First-principles data

According to DFT-r2SCAN, the (110) surface plane of orthorhombic MgNiIr₅CdB₂ [Cmmm, #65] has a surface energy of 2.1 J/m2.
According to DFT-r2SCAN, the (11-21) surface plane of trigonal La₃Al₅SiO₁₄ [P3, #143] has a surface energy of 1.2 J/m2.
According to DFT-r2SCAN, trigonal NaCaAu₂As₂ [P-3m1, #164] has a bulk modulus of 50 GPa.
At the DFT-r2SCAN level, Zr6Pd16Al7 [Fm-3m] shows a formation energy of -0.9 eV/atom.